Computed values

crystal; space group; theory; remark; enthalpy of mixing ΔH_mix from the R3̄m end members Ga₆Se₃S₂ and Ga₆Te₃S₂ [meV/atom]
Ga12Te5SeS4; P2/m; vdW-DF2; doubtful: it includes the strain energy of another functional's geometry; 6.293